Calculated properties

formula	case	theory	remark	average surface M–O_4c bond length [angstrom]	⟨q_Bader⟩ of surface O_4c [e]	mean metal–ligand bond length of surface OH species attached to 1 metal centre [angstrom]	mean net Bader charge of OH attached to 1 cation at the surface [e]	average metal–OH bond length of surface μ_2-OH [angstrom]	avg. OH Bader charge (at the surface, bound to 2 cations) [e]
free-standing (010) slab of polar orthorhombic (Pca21) Hf₀.₅Zr₀.₅O₂ with 6 cation layers	polar axis c, Hf and Zr in alternate planes, with 2 H2O taken up on each face per 27 Å² cell	r2SCAN+rVV10	not checked against measurements	2.17	-1.34	2.01	-0.66	2.16	-0.68